Simulation summary

With r²SCAN, we obtain for the (110) HfPdCuIn surface (F-43m) (6.8 Å thin film) a work function of 4.32 eV. With LDA, we obtain for a 2D slab of Cu2SnBr6 (R-3) (layer number N = 1) an ionization energy of 6.09 eV. With HSE, we obtain for AgBi2O3F (P2_1/m) a volume of 17.0 Å³/atom. Calculations on the (010) Mo3CoNi2Si3 surface (Imm2) (6.1 Å thin film) with GGA-PBEsol yield a work function of 4.81 eV. Calculations on a (001)-oriented film of YScSb2 (~8 Å thick ({110} of the parent cubic lattice), outermost Sb replaced by P) with HSE yield a calculated band gap of 0.48 eV. Calculations on the (010) NaMn3O6 surface (C2/m) (4.2 Å thin film) with HSE yield a calculated band gap of 1.21 eV. With TASK, we obtain for a sheet of ZrSn2S5Se (Cm) (1 layer) an electron affinity of 5.27 eV. Calculations on Sn substituting for Hg in Ag3Hg (Pm-3m) (1 in 8) with WC yield a density of states within about 0.4 eV of the Fermi level of 0.269 states/eV per atom. With MS-PBEl, we obtain for the (110) surface of TaNbCrRu (P4mm) (4.4 Å film) a density of states within about 0.2 eV of the Fermi level of 1.101 states/eV per atom, a spin polarisation near the Fermi level of -36.79 % and a largest spin moment on one atom of 2.192 μB. With r²SCAN, we obtain for SrHBr2 (Pm) a hole mass (harmonic mean over directions) of 4.011 m_e, a shear modulus (Hill average) of 11.48 GPa, a Young's modulus (Hill average) of 29.32 GPa, a Poisson's ratio (Hill average) of 0.277, a longitudinal speed of sound in a polycrystal of 3.102 km/s and a transverse speed of sound in a polycrystal of 1.722 km/s. With GGA-PBEsol, we obtain for cubic Zr2C an energy of formation of -0.71 eV/atom. With GGA-PBEsol, we obtain for VCrGe2O8 (Imm2) a calculated band gap of 0.00 eV. With PBEsol+DMFT, we obtain for a neutral Mn-site vacancy in Mn3Sn2S2 (R-3m) (28-atom host supercell) a largest lasting moment of a d shell in the paramagnet of 2.804 μB and a largest instantaneous moment of a d shell of 3.156 μB. With r²SCAN, we obtain for W substituting for Cr in Cr3Ge (Pm-3n) (1 in 24) a lattice constant a of 4.568 Å, a mean distance from the doped site to its 14 nearest neighbours of 2.681 Å and a change in volume per atom of 1.435 %. With HSE, we obtain for a (10-10)-oriented film of CoPt2O6 (slab thickness of about 13 Å, indexed in the ordered cell, O atoms nearest the surface replaced with S) a calculated band gap of 0.00 eV. Calculations on the (100) MgLaCuGa2 surface (I-4m2) (6.4 Å thin film) with HSE (remark: doubtful: it includes the strain energy of another functional's geometry) yield a surface energy of 1.23 J/m2. Calculations on the (110) Ca2LaCu4Ga2 surface (C2/m) (7.8 Å thin film) with r²SCAN yield a work function of 3.18 eV. With MVS, we obtain for the (10-10) surface of YAuIn (P-62m) (13.2 Å film) a density of states within about 0.2 eV of the Fermi level of 0.606 states/eV per atom. Calculations on Ge2SeTe (Pmc2_1) with mBEEF yield a mean electron mass of 0.25 m_e. With mBEEF, we obtain for a Cl substitutional on S (site 4 of 5) in Sn4S5Te3 (P3m1) (1 out of 15) a density of states within about 0.4 eV of the Fermi level of 0.363 states/eV per atom. With LDA, we obtain for Ti2GeN (R-3m) a density of states within about 0.2 eV of the Fermi level of 0.649 states/eV per atom and a mean Fermi velocity of 3.934 10⁵ m/s. With HSE06+D3(BJ), we obtain for a 2D slab of Zr2VTe6 (C2/m) (2-layer) a net moment of 0.20 μB/atom. With GGA-PBEsol, we obtain for the (010) CsK2Cl3 surface (Immm) (6.6 Å thin film) a surface energy of 0.10 J/m2. With PBEsol+DMFT, we obtain for YNi4Sn6 (I-42m) a largest lasting moment of a d shell in the paramagnet of 0.052 μB, a largest instantaneous moment of a d shell of 0.941 μB and a mass enhancement of the quasiparticles of 1.127.